PBE+D3(BJ) gives As substituting for Se (site 4 of 4) in NbWS2Se2 (Pm) (25% As) a density of states within about 0.4 eV of the Fermi energy of 0.575 states/eV per atom.
DFT-r2SCAN predicts that MgMnMo$_2$N$_4$ (P$\bar{3}$m1) has a density of states within about 0.4 eV of the Fermi energy of 0.269 states/eV per atom, a near-E$_F$ spin polarization of -11.87 % and a largest on-site spin moment of 2.682 Bohr magnetons.
vdW-DF-cx predicts that a neutral H interstitial in Sc2Ge2Te5 (P-3m1) (36-atom cell) has a total magnetic moment per cell of 1 Bohr magnetons and a largest on-site spin moment of 0.538 Bohr magnetons.
DFT-PBE predicts that a neutral Nb vacancy in fluorite-type NbH2 (Fm-3m) (48-atom cell) has a density of states within about 0.4 eV of the Fermi energy of 0.367 states/eV per atom.
DFT (LDA) gives the (10$\bar{1}$1) face of AuCu$_4$ (R$\bar{3}$m) (d$_{slab}$ = 9.2 Å) a density of states within about 0.2 eV of the Fermi energy of 0.299 states/eV per atom.
DFT-PBE predicts that AgAl$_3$ (Pm$\bar{3}$m) has a cell volume per atom of 16.9 Å³/atom.
MACE-MPA-0 (machine-learned potential) predicts that Sc substituting for Hf in rock-salt HfN (Fm-3m) (1 in 16) has a substitution energy E$_{sub}$ of -0.72 eV.
DFT (LDA) gives S$_2$SeTeTi$_2$ (Pm) a density of states within about 0.4 eV of the Fermi energy of 0.388 states/eV per atom.
DFT-HSE06 predicts that a neutral Li vacancy (10-fold site) in Li2Zn2PAs (R3m) (under +1.2% of biaxial strain in the (0001) plane ({111} on the underlying cubic axes), 24-atom cell) (remark: doubtful) has a total magnetic moment per cell of 0.250 Bohr magnetons and a largest on-site spin moment of 0.048 Bohr magnetons.
DFT-PBEsol gives the (10$\bar{1}$0) face of hexagonal zirconium ruthenium phosphide (d$_{slab}$ = 22.2 Å) a mean nearest-neighbour (NN) spacing of 2.514 angstrom, a separation of the film's two opposite outermost atomic planes of 20.95 angstrom and a minimum distance between any two atoms of 2.413 angstrom.
DFT-r2SCAN predicts that the (10$\bar{1}$0) face of CNTi$_2$ (R$\bar{3}$m) (d$_{slab}$ = 3.5 Å) has an electron work function of 3.14 eV.
DFT-PBEsol predicts that the (0001) surface of SnGe (R-3m) (21.2 Å film, hydrogen-capped) (remark: doubtful) has a density of states within about 0.2 eV of the Fermi energy of 0.027 states/eV per atom.
DFT-PBE predicts that the (100) face of LaO$_8$Si$_2$Ta (I$\bar{4}$m2) (d$_{slab}$ = 3.4 Å) has a computed bandgap energy of 1.85 eV.
PET-OMat-S (machine-learned potential) gives Cd$_5$STe$_4$ (R3m) a formation energy of -0.47 eV per atom.
PBE+D3(BJ) predicts that In$_4$SSe$_3$ (Pm) has a formation energy of -0.50 eV per atom.
DFT-PBEsol predicts that the neutral V$_\text{C}$ defect (next to 2 Ge and 1 Sn) in a sheet of C$_2$GeSn (simulation box of 32 atoms) has a thickness between the outermost atoms of 0.000 angstrom, an average outward movement of the atoms coordinating the defect site of -0.098 angstrom and a maximum host-atom displacement of 0.380 angstrom.
WC predicts that Mg$_2$S$_3$Sn (P$\bar{3}$m1) (remark: doubtful: it includes the strain energy of another functional's geometry) has a formation energy of -1.17 eV per atom.
DFT-PBEsol gives O$_8$PVY$_2$ (I$\bar{4}$m2) a static dielectric constant of 10.4.
DFT-PBEsol gives the (010) surface of HfTa2C3 (Immm) (4.5 Å film) a surface energy of 2.08 J m-2.
WC predicts that the (110) face of silicon(IV) selenide (I$\bar{4}$2d) (d$_{slab}$ = 8.5 Å) has an IP of 6.11 eV.
PET-OMat-S (machine-learned potential) predicts that AsK$_2$Li (Cmcm) has a bulk modulus B of 16 GPa.
DFT-PBEsol predicts that a (010) thin film of PtSi$_2$Ti (roughly 9 angstroms thick, using the ordered phase's crystallographic axes, outermost silicon atoms replaced by germanium) has an electron work function of 4.63 eV.
PET-OMat-S (machine-learned potential) predicts that the (010) face of Cu$_2$Ni (Immm) (d$_{slab}$ = 7.2 Å) has a surface energy of 1.90 J m-2.
PET-OMAD-S (machine-learned potential) gives the (11$\bar{2}$0) face of CNbTa (P3m1) (d$_{slab}$ = 4.7 Å) a surface energy of 3.26 J m-2.